{"formula": "MgCoSn2V3(PO4)6", "sg": "P1", "xc": "r2SCAN+U", "Co local moment [μB]": -2.62}